Simulation summary

| crystal | symmetry | system | theory | remark | result |
|---|---|---|---|---|---|
| orthorhombic Al3 Ga1 In1 Sb5 | Imm2 | neutral antimony self-interstitial (Sbᵢ), 50-atom cell, from the pure elements | r2SCAN+SOC | doubtful: it includes the strain energy of another functional's geometry | E_form 3.66 eV |
| monoclinic S2 Si1 | P2₁/c | palladium-on-silicon substitution (PdSi), 1 in 12 | HSE06+D3(BJ) | - | energy of substitution 3.62 eV |
| orthorhombic Al4 Ni1 Rh2 Ru1 | Amm2 | - | vdW-DF-cx | - | N(E) within ~0.4 eV of E_F 0.308 states/eV per atom |
| C11b Ti₂Pd | - | - | rev-vdW-DF2 | - | N(E) within ~0.4 eV of E_F 0.801 states/eV per atom |
| hexagonal In3 Mg3 Pt2 Rh1 | P6̄2m | (101̄0) facet, 13.3 Å film | DFT (PBEsol) | - | avg. NN distance r_NN 2.710 angstrom; z_max − z_min of the slab's atomic positions 11.56 angstrom; separation of the closest pair of atoms 2.654 angstrom |
| BaPbHf2O6 | Amm2 | In substituting for Hf, 1 in 6 | HSE06 hybrid DFT | doubtful: it includes the strain energy of another functional's geometry | energy of substitution 8.91 eV |
| orthorhombic Ge1 Rh1 Ta1 | Pnma | (0 1 0) facet, 3.8 Å film | r2SCAN meta-GGA | - | workfunction 4.51 eV |
| triclinic Bi1 Sc15 Se4 Te4 | P1 | - | HSE06 hybrid DFT | - | N(E) within ~0.4 eV of E_F 0.647 states/eV per atom |